second transition state in the aqueous cleavage of the Si-Si bond of SiF3-SiH2BH3⁻ (a cluster model of boron-doped silicon) by F⁻, 3 further explicit waters, etchant at 1 mol/L, associative path; at this point: Si-O forms, Si-Si breaks and H transfer
functional: B3LYP-D4/C-PCM
remark: continuum solvation is poor at so high a charge
Si–Si distance to the leaving group: 2.715 Å
magnitude of the unstable-mode frequency: 1492 cm-1
length of the partially formed Si-O bond: 1.855 Å
angle between the forming bond and the leaving-group bond: 82 degrees

transition state in the aqueous cleavage of the Si-Si bond of Si(SiH3)F2-SiH3 (a cluster model of silicon) by water, 1 further explicit water, in pure water, direct path with no adduct; at this point: Si-O forms, Si-Si breaks and H transfer
functional: B3LYP-D4/C-PCM
Si–Si distance to the leaving group: 3.369 Å
magnitude of the unstable-mode frequency: 109 cm-1
length of the partially formed Si-O bond: 1.663 Å
angle between the forming bond and the leaving-group bond: 72 degrees

the second intermediate in the aqueous cleavage of the Si-Si bond of SiH(OSiH3)(SiH3)-SiH3 (a cluster model of silicon's native oxide) by OH⁻ with N(CH3)4⁺, 3 further explicit waters, etchant at 1 mol/L, its parts already together, associative path; at this point: with the bond broken and a new group on the center
functional: B3LYP-D4/C-PCM
Si–Si distance to the leaving group: 4.057 Å

first transition state in the aqueous cleavage of the Si-Si bond of SiH(OH)-Si on an edge of a ten-atom cage cut from silicon and capped with H, as on a (100) face (a cluster model of silicon) by F⁻ with NH4⁺, 3 further explicit waters, etchant at 1 mol/L, its parts already together, associative path; at this point: Si-F forms
functional: B3LYP-D4/C-PCM
Si–Si distance to the leaving group: 2.341 Å
magnitude of the unstable-mode frequency: 84 cm-1
length of the partially formed Si-F bond: 2.317 Å
angle between the forming bond and the leaving-group bond: 82 degrees

the second intermediate in the aqueous cleavage of the Si-Si bond of Si(OH)3-SiH2PH2 (a cluster model of phosphorus-doped silicon) by water, 3 further explicit waters, in pure water, associative path; at this point: with the bond broken and a new group on the center
functional: B3LYP-D4/C-PCM
Si–Si distance to the leaving group: 4.193 Å

the first transition state in the aqueous cleavage of the Si-Si bond of SiF3-SiH2F (a cluster model of silicon) by HF, 3 further explicit waters, etchant at 1 mol/L, associative path; at this point: Si-F forms, Si-O forms and H transfer
functional: B3LYP-D4/C-PCM
Si–Si distance to the leaving group: 2.331 Å
magnitude of the unstable-mode frequency: 166 cm-1

second transition state in the aqueous cleavage of the Si-Si bond of SiH2(NH2)-SiH3 (a cluster model of silicon-rich nitride) by HF, 3 further explicit waters, etchant at 1 mol/L, associative path; at this point: Si-O forms
functional: B3LYP-D4/C-PCM
remark: a structure keeps a stray imaginary mode
Si–Si distance to the leaving group: 2.396 Å
magnitude of the unstable-mode frequency: 36 cm-1
length of the partially formed Si-O bond: 2.654 Å
angle between the forming bond and the leaving-group bond: 88 degrees

first transition structure for uncatalysed aqueous hydrolysis of the Si-Si bond of the silicon cluster model Si(SiH3)F2-SiH3, 4 further explicit waters, in pure water, associative path; at this point: Si-O forms and H transfer
functional: B3LYP-D4/C-PCM
Si–Si distance to the leaving group: 2.353 Å
magnitude of the unstable-mode frequency: 553 cm-1
length of the partially formed Si-O bond: 1.921 Å
angle between the forming bond and the leaving-group bond: 89 degrees

TS1 for HF2⁻-induced cleavage of the Si-Si bond of the Si cluster model SiF3-SiH2F in water, 3 further explicit waters, etchant at 1 mol/L, associative path; at this point: Si-O forms and H transfer
functional: B3LYP-D4/C-PCM
Si–Si distance to the leaving group: 2.327 Å
magnitude of the unstable-mode frequency: 136 cm-1
length of the partially formed Si-O bond: 2.181 Å
angle between the forming bond and the leaving-group bond: 81 degrees

first transition state in the aqueous oxidation of the Si-Si bond of SiH(SiH3)(OH)-SiH3 (a cluster model of silicon) by H2O2 with F⁻, 3 further explicit waters, etchant at 1 mol/L, its parts already together, multistep oxidation; at this point: Si-O forms and H transfer
functional: B3LYP-D4/C-PCM
Si–Si distance to the leaving group: 2.350 Å
magnitude of the unstable-mode frequency: 55 cm-1
length of the partially formed Si-O bond: 2.444 Å
angle between the forming bond and the leaving-group bond: 81 degrees

first transition state in the aqueous oxidation of the Si-Si bond of Si(OH)F-Si on an edge of a ten-atom cage cut from silicon and capped with H, as on a (100) face (a cluster model of silicon) by peracetic acid with HF, 3 further explicit waters, etchant at 1 mol/L, its parts already together, multistep oxidation; at this point: Si-O forms and H transfer
functional: B3LYP-D4/C-PCM
Si–Si distance to the leaving group: 2.357 Å
magnitude of the unstable-mode frequency: 326 cm-1
length of the partially formed Si-O bond: 2.155 Å
angle between the forming bond and the leaving-group bond: 84 degrees

first transition state in the aqueous oxidation of the Si-Si bond of SiH3-SiH3 (a cluster model of silicon) by HO2⁻, no further explicit waters, etchant at 1 mol/L, multistep oxidation; at this point: Si-O forms
functional: B3LYP-D4/C-PCM
Si–Si distance to the leaving group: 2.352 Å
magnitude of the unstable-mode frequency: 64 cm-1

the second transition state in the aqueous oxidation of the Si-Si bond of SiF3-SiH(SiH3)2 (a cluster model of silicon) by H2O2, 3 further explicit waters, etchant at 1 mol/L, multistep oxidation; at this point: Si-O forms, Si-Si breaks, O-O breaks and H transfer
functional: B3LYP-D4/C-PCM
Si–Si distance to the leaving group: 2.450 Å
magnitude of the unstable-mode frequency: 357 cm-1

the third transition state in the aqueous cleavage of the Si-Si bond of SiF3-Si(OH)3 (a cluster model of silicon) by HF, 3 further explicit waters, etchant at 1 mol/L, associative path; at this point: H transfer
functional: B3LYP-D4/C-PCM
Si–Si distance to the leaving group: 4.268 Å
magnitude of the unstable-mode frequency: 527 cm-1